formula, system, theory, remark, energy relative to the wz film [meV per formula unit]
"Sc-substituted AlN in the layered hexagonal phase, kept flat, with Sc at 8.33% cation-site occupancy", "lattice-matched in plane to wurtzite (0001), biaxially strained by +3%, one SQS supercell (Al44Sc4N48)", HSE06 on r2SCAN+rVV10 geometries, not checked against measurements, 168.6
"La-substituted AlN in the layered hexagonal phase, kept flat, with La at 8.33% cation-site occupancy", "lattice-matched in plane to wurtzite (0001), biaxially strained by 0%, one SQS supercell (Al44La4N48)", HSE06 on r2SCAN+rVV10 geometries, not checked against measurements, 439.6
"Ga-substituted Al0.67Sc0.33N in the layered hexagonal phase, kept flat, with Ga at 8.33% cation-site occupancy", "lattice-matched in plane to wurtzite (0001), biaxially strained by -1%, one SQS supercell (Al28Sc16Ga4N48)", r2SCAN, not checked against measurements, 324.6
"Ga-substituted Al0.75Sc0.25N in the layered hexagonal phase, kept flat, with Ga at 16.7% cation-site occupancy", "lattice-matched in plane to wurtzite (0001), biaxially strained by -3%, one SQS supercell (Al28Sc12Ga8N48)", r2SCAN, not checked against measurements, 569.0
"Lu-substituted AlN in the layered hexagonal phase, kept flat, with Lu at 16.7% cation-site occupancy", "lattice-matched in plane to wurtzite (0001), biaxially strained by -2%, one SQS supercell (Al40Lu8N48)", r2SCAN, not checked against measurements, 537.0
layered hexagonal (held flat) GaN with Sc on 41.7% of the cation sites, "clamped to the wurtzite phase's (0001) plane at +1% biaxial strain, one quasi-random Ga28Sc20N48 cell", LDA, not checked against measurements, 186.8
layered hexagonal (held flat) Al0.75Sc0.25N with Ga on 8.33% of the cation sites, "clamped to the wurtzite phase's (0001) plane at 0% biaxial strain, one quasi-random Al32Sc12Ga4N48 cell", LDA, not checked against measurements, 267.0
"B-substituted GaN in the layered hexagonal phase, kept flat, with B at 4.17% cation-site occupancy", "lattice-matched in plane to wurtzite (0001), biaxially strained by +1%, one SQS supercell (Ga46B2N48)", LDA, not checked against measurements, 501.8
"Y-substituted Al0.67Sc0.33N in the layered hexagonal phase, kept flat, with Y at 8.33% cation-site occupancy", "lattice-matched in plane to wurtzite (0001), biaxially strained by +2%, one SQS supercell (Al28Sc16Y4N48)", HSE06 on r2SCAN+rVV10 geometries, not checked against measurements, 115.9
"La-substituted Al0.75Sc0.25N in the layered hexagonal phase, kept flat, with La at 16.7% cation-site occupancy", "lattice-matched in plane to wurtzite (0001), biaxially strained by 0%, one SQS supercell (Al28Sc12La8N48)", r2SCAN+rVV10, not checked against measurements, 308.3
"B-substituted Al0.67Sc0.33N in the layered hexagonal phase, kept flat, with B at 8.33% cation-site occupancy", "lattice-matched in plane to wurtzite (0001), biaxially strained by +3%, one SQS supercell (Al28Sc16B4N48)", LDA, not checked against measurements, 79.8
layered hexagonal (held flat) AlN with B on 4.17% of the cation sites, "clamped to the wurtzite phase's (0001) plane at -2% biaxial strain, one quasi-random Al46B2N48 cell", LDA, not checked against measurements, 560.1
layered hexagonal (held flat) GaN with Lu on 8.33% of the cation sites, "clamped to the wurtzite phase's (0001) plane at -3% biaxial strain, one quasi-random Ga44Lu4N48 cell", HSE06 on r2SCAN+rVV10 geometries, not checked against measurements, 606.9
layered hexagonal (held flat) AlN with Mg on 25% of the cation sites and Ta on 12.5% of the cation sites, "clamped to the wurtzite phase's (0001) plane at -1% biaxial strain, one quasi-random Al30Mg12Ta6N48 cell", LDA, not checked against measurements, 260.9
"La-substituted GaN in the layered hexagonal phase, kept flat, with La at 33.3% cation-site occupancy", "lattice-matched in plane to wurtzite (0001), biaxially strained by +2%, one SQS supercell (Ga32La16N48)", LDA, not checked against measurements, 301.1
"Lu-substituted AlN in the layered hexagonal phase, kept flat, with Lu at 8.33% cation-site occupancy", "lattice-matched in plane to wurtzite (0001), biaxially strained by -2%, one SQS supercell (Al44Lu4N48)", HSE06 on r2SCAN+rVV10 geometries, not checked against measurements, 566.1
"Sc-substituted AlN in the layered hexagonal phase, kept flat, with Sc at 33.3% cation-site occupancy", "lattice-matched in plane to wurtzite (0001), biaxially strained by +3%, one SQS supercell (Al32Sc16N48)", LDA, not checked against measurements, 24.7
"Sc-substituted GaN in the layered hexagonal phase, kept flat, with Sc at 33.3% cation-site occupancy", "lattice-matched in plane to wurtzite (0001), biaxially strained by -1%, one SQS supercell (Ga32Sc16N48)", PBEsol, not checked against measurements, 359.6
"In-substituted AlN in the layered hexagonal phase, kept flat, with In at 16.7% cation-site occupancy", "lattice-matched in plane to wurtzite (0001), biaxially strained by +1%, one SQS supercell (Al40In8N48)", LDA, not checked against measurements, 414.7
"Gd-substituted AlN in the layered hexagonal phase, kept flat, with Gd at 16.7% cation-site occupancy", "lattice-matched in plane to wurtzite (0001), biaxially strained by +3%, one SQS supercell (Al40Gd8N48)", r2SCAN+rVV10, not checked against measurements, 256.8
"Sc-substituted AlN in the layered hexagonal phase, kept flat, with Sc at 41.7% cation-site occupancy", "lattice-matched in plane to wurtzite (0001), biaxially strained by -1%, one SQS supercell (Al28Sc20N48)", r2SCAN+rVV10, not checked against measurements, 235.5
"AlN, layered hexagonal, buckling suppressed by constraint, cation-site dopants Mg (16.7%) and Ta (8.33%)", "lattice-matched in plane to wurtzite (0001), biaxially strained by -2%, one SQS supercell (Al36Mg8Ta4N48)", r2SCAN+rVV10, not checked against measurements, 476.2
"Gd-substituted GaN in the layered hexagonal phase, kept flat, with Gd at 16.7% cation-site occupancy", "lattice-matched in plane to wurtzite (0001), biaxially strained by +3%, one SQS supercell (Ga40Gd8N48)", r2SCAN+rVV10, not checked against measurements, 337.6
"In-substituted AlN in the layered hexagonal phase, kept flat, with In at 8.33% cation-site occupancy", "lattice-matched in plane to wurtzite (0001), biaxially strained by 0%, one SQS supercell (Al44In4N48)", r2SCAN+rVV10, not checked against measurements, 473.1
layered-hexagonal AlN with zero layer buckling imposed, coherent with the wurtzite (0001) plane under +1% biaxial strain, HSE06 on r2SCAN+rVV10 geometries, not checked against measurements, 353.6
"Gd-substituted AlN in the layered hexagonal phase, kept flat, with Gd at 33.3% cation-site occupancy", "lattice-matched in plane to wurtzite (0001), biaxially strained by -2%, one SQS supercell (Al32Gd16N48)", LDA, not checked against measurements, 464.0
"Sc-substituted AlN in the layered hexagonal phase, kept flat, with Sc at 16.7% cation-site occupancy", "lattice-matched in plane to wurtzite (0001), biaxially strained by -2%, one SQS supercell (Al40Sc8N48)", r2SCAN+rVV10, not checked against measurements, 493.4
"Y-substituted GaN in the layered hexagonal phase, kept flat, with Y at 16.7% cation-site occupancy", "lattice-matched in plane to wurtzite (0001), biaxially strained by +1%, one SQS supercell (Ga40Y8N48)", LDA, not checked against measurements, 395.6
layered-hexagonal GaN with zero layer buckling imposed, coherent with the wurtzite (0001) plane under -3% biaxial strain, HSE06 on r2SCAN+rVV10 geometries, not checked against measurements, 696.8
"Mg-substituted ZnO in the layered hexagonal phase, kept flat, with Mg at 33.3% cation-site occupancy", "lattice-matched in plane to wurtzite (0001), biaxially strained by +2%, one SQS supercell (Zn32Mg16O48)", LDA, not checked against measurements, 106.7
"La-substituted AlN in the layered hexagonal phase, kept flat, with La at 16.7% cation-site occupancy", "lattice-matched in plane to wurtzite (0001), biaxially strained by -2%, one SQS supercell (Al40La8N48)", HSE06 on r2SCAN+rVV10 geometries, not checked against measurements, 474.8
"Sc-substituted GaN in the layered hexagonal phase, kept flat, with Sc at 50% cation-site occupancy", "lattice-matched in plane to wurtzite (0001), biaxially strained by -2%, one SQS supercell (Ga24Sc24N48)", HSE06 on r2SCAN+rVV10 geometries, not checked against measurements, 303.8